{"compound": "YPd3B", "space_group": "P4mm", "method": "r²SCAN", "mean Bader charge on yttrium atoms [e]": 1.84, "mean Bader charge on palladium atoms [e]": -0.62, "mean Bader charge on boron atoms [e]": 0.02}
{"compound": "NH4Zn(HPO4)(H2PO4)", "space_group": "P21/c", "method": "r2SCAN+rVV10", "dE_g/dP [meV/GPa]": 99.1, "theoretical band gap volume deformation potential [eV]": -2.80, "theoretical volume deformation potential of the minimum direct band gap [eV]": -2.80, "bulk modulus [GPa]": 28.3}
{"compound": "tetragonal SnAg2F6", "space_group": "P4_2/mnm, No. 136", "method": "r²SCAN", "zz component of the Ag electric-field-gradient tensor in its principal axis system [×10²¹ V/m²]": -2.07, "asymmetry parameter of the electric field gradient at Ag": 0.93, "zz component of the Sn electric-field-gradient tensor in its principal axis system [×10²¹ V/m²]": 2.32, "asymmetry parameter of the electric field gradient at Sn": 0.24}
{"compound": "Ag6HfF12", "space_group": "R-3", "method": "HSE06", "theoretical band gap in one spin channel [eV]": 3.79}
{"compound": "monoclinic NiSc3Ge3", "space_group": "C2/m, No. 12", "method": "r²SCAN", "ρλ along the worst axis [×10⁻¹⁶ Ω m²]": 31.0}
{"compound": "rhombohedral IrV2C", "space_group": "R-3m, No. 166", "method": "r²SCAN", "absorption cross section per particle volume (C_abs/V) for a small sphere immersed in water, 400 to 700 nm [μm²/μm³]": 9.9, "absorption cross section per particle volume (C_abs/V) for a small sphere immersed in water, 700 to 1350 nm [μm²/μm³]": 3.4}
{"compound": "orthorhombic LuAsSe", "space_group": "Pnma, No. 62", "method": "r²SCAN", "closest As–As contact distance [Å]": 2.56, "nearest-neighbour bond length d(Lu–Se) [Å]": 2.84}
{"compound": "monoclinic NiCa2AtO6", "space_group": "P2_1/c, No. 14", "method": "r2SCAN+U", "cell volume per atom [Å³/atom]": 12.5}
{"compound": "C8H4N8", "space_group": "P21", "method": "r2SCAN+rVV10", "B/G ratio": 2.20, "longitudinal sound velocity [km s⁻¹]": 3.66, "shear wave velocity [km s⁻¹]": 1.95, "average elastic wave velocity vm [km s⁻¹]": 2.18, "Debye temperature θD [K]": 294, "minimum lattice thermal conductivity [W/(m·K)]": 0.87}
{"compound": "cubic Pt2Y2S7", "space_group": "Fd-3m, No. 227", "method": "r²SCAN", "mean Bader charge on yttrium atoms [e]": 2.05, "mean Bader charge on platinum atoms [e]": 0.55, "mean Bader charge on sulfur atoms [e]": -0.74}
{"compound": "tetragonal CrW4", "space_group": "I4/m, No. 87", "method": "r²SCAN", "cell volume per atom [Å³/atom]": 15.1}
{"compound": "NbV3Mo2", "space_group": "P4/mmm", "method": "r²SCAN", "mean Bader charge on niobium atoms [e]": -0.07, "mean Bader charge on vanadium atoms [e]": 0.49, "mean Bader charge on molybdenum atoms [e]": -0.70}